Simulation summary

(0001) face of AlN with three quarters of its outermost aluminum atoms bound to OH and the remainder to H2O, B atom (bonded to 3 Cl, and to O of the surface) of intact adsorbed BCl3, coverage 1.00 per nm² by PBEsol ΔSCF on r²SCAN+rVV10 geometries (remark: its lab check passed, but had no case like this; the slab has an unscreened polarization field; the surface is metastable, as it has a lower form; the slab's own field lowers the top's lines by roughly 0.55 eV against the substrate's; a bond of the surface opens) => core-level B 1s binding energy (from the vacuum level of the adsorbate-free surface, calibrated to one measured line) 197.53 eV
reaction SiH4* + Cl* → SiH3* + HCl* on Ni-terminated δ-Ni2Si(100) (axes b < a < c) precovered with 5.7 Cl per nm², 1.05 nm² cell by rev-vdW-DF2 (remark: this method missed its lab check on clean surfaces' barriers; an adsorbed state may be short-lived; the barrier may be too high, as the path starts above the reactants' lowest state) => reverse activation barrier from the separately adsorbed products 1.26 eV